Simulation summary

When GdMoO₄Cl in C2/m is calculated with r²SCAN, the formation energy per atom is -2.71 eV/atom.
When Yb₅Si₃ in P6₃/mcm is calculated with r²SCAN, the volume per atom is 25.2 Å³ per atom.
When Ru2TiSi in Fm-3m is calculated with r²SCAN, the bulk modulus B0 is 266 GPa.
When the (20-1) facet of BeGeAsP in Cc is calculated with r2SCAN+rVV10, the surface energy σ is 1.17 J/m2.
We ran r²SCAN on the (010) facet of Ni₅(PO₄)₄ in P-1 and found that its surface energy σ is 0.63 J/m2.
We ran r²SCAN on the (114) facet of U₃Fe₄Ge₄ in Immm and found that its surface energy σ is 1.46 J/m2.
When the (101) facet of LaRhS₃ in Pnma is calculated with r²SCAN, the surface energy σ is 0.97 J/m2.
When La₁₂CoNi₂₃Rh₃₆ in P-6m2 is calculated with r²SCAN, the highest magnetic moment on any atom is 2.02 μ_B, the saturation magnetic polarisation Js is 0.02 T, the magnitude of the spin polarization at the Fermi level is 0.00 % and the energy of the lowest non-ferromagnetic order relative to the ferromagnetic state is 4 meV per magnetic atom.
When interstitial He in Mg5Ag3 in P4/mmm is calculated with r²SCAN, the Δμ_tot of the cell upon incorporation of a single He atom is 0.00 μ_B.
When the (110) facet of Ba₂CuHgO₄ in P4/mmm is calculated with r²SCAN, the surface energy σ is 0.68 J/m2.
When Mg2Pt5Si3 in P4/mbm is calculated with r2SCAN+rVV10, the ρ is 12.02 g/cc, the formation energy with respect to competing phases is 178 meV atom⁻¹, the cohesive energy is 5.49 eV/atom and the density of states at the Fermi level is 0.33 per eV per atom.
When interstitial Br (Brᵢ) in SiP₂O₇ in P6₃/m is calculated with the study of a defect in DD-RSH-CAM (with r2SCAN's lattice and size correction), the donor level below the CBM (DD-RSH-CAM) is 7.50 eV, the defect acceptor level above the VBM (DD-RSH-CAM) is 5.62 eV and the distance of the deepest charge transition level from the closer band edge, calculated with DD-RSH-CAM is 5.60 eV.
We ran r²SCAN on Sr₃Cu₂Ge₃ in Pnma and found that its formation energy per atom is -0.50 eV/atom.
We ran r²SCAN on KMg₂Au₃ in Cmcm and found that its ρ is 7.78 g/cc, its formation energy with respect to competing phases is 68 meV atom⁻¹, its cohesive energy is 2.87 eV/atom and its density of states at the Fermi level is 0.24 per eV per atom.
We ran r²SCAN on HfW₂O₈ in C2/m (remark: relaxed again to a c axis 8% longer than its try's) and found that its static dielectric constant is 13.8.
We ran r2SCAN+U on LiV₂O₅ in Pmn2₁ and found that its formation energy per atom is -2.41 eV/atom.
We ran RPBE on the (20-3) facet of Hf₃Zr₂N₄ in C2/m (slab: large) and found that its energy of hydrogen adsorption with the revised Perdew–Burke–Ernzerhof (RPBE) functional is -1.371 eV.
When Sr₂PtZn in R3m is calculated with r2SCAN+rVV10, the formation energy per atom is -0.61 eV/atom.
When Fe48Sn15As in Fmm2 is calculated with r²SCAN, the formation energy per atom is 0.06 eV/atom.
When Ba₂PdGe₃ in Fmmm is calculated with r²SCAN, the volume per atom is 27.2 Å³ per atom.
We ran HSE on B2O3 in R-3c and found that its calculated electronic band gap is 8.35 eV. In the lab, B2O3 (amorphous) shows an optical gap of 7.2 eV.
We ran r²SCAN on the (011) facet of CaGa₂S₄ in Cccm and found that its surface energy σ is 0.25 J/m2.
We ran r²SCAN on Mg₁₆Hf₇TcO₃₂ in C2/m and found that its ρ is 5.26 g/cc, its formation energy with respect to competing phases is 92 meV atom⁻¹ and its cohesive energy is 6.14 eV/atom.
When LaMgPd in P-62m is calculated with RPBE (remark: −2.69 eV on another face), the energy of oxygen adsorption with the revised Perdew–Burke–Ernzerhof (RPBE) functional is -2.92 eV.
We ran the study of doping limits (r2SCAN, against HSE06's band edges) on BeZnGe₂As₄ in I-42m and found that its n-type dopability limit below the conduction-band minimum (CBM) is -0.52 eV and its p-type Fermi level limit above Ev is -0.29 eV.
We ran r2SCAN+rVV10 on the (0001) surface of Mg3In in P63/mmc and found that its workfunction is 3.70 eV.
We ran r²SCAN on MnPd7As2 in I4/mmm and found that its highest magnetic moment on any atom is 4.30 μ_B, its saturation magnetic polarisation Js is 0.34 T, its magnitude of the spin polarization at the Fermi level is 18 % and its energy of the lowest non-ferromagnetic order relative to the ferromagnetic state is 10 meV per magnetic atom.
When Ta2Ru in I4/mmm is calculated with r²SCAN, the volume per atom is 16.5 Å³ per atom.
When Ca₄Sb₂O₉ in P-3c1 is calculated with r²SCAN, the formation energy per atom is -2.57 eV/atom.
When LiBa₈Ag₇Te₈F₈ in I-4m2 is calculated with HSE, the calculated electronic band gap is 2.64 eV.
We ran r²SCAN on the (111) surface of NiSi2 in Fm-3m (no spin) and found that its workfunction is 4.66 eV. Experimentally, NiSi2 (Fm-3m) has a work function of 5.03 eV.
When WCr₂ in I4/mmm (no spin) is calculated with r²SCAN, the ρ is 12.30 g/cc, the cohesive energy is 4.75 eV/atom and the density of states at the Fermi level is 0.542 per eV per atom.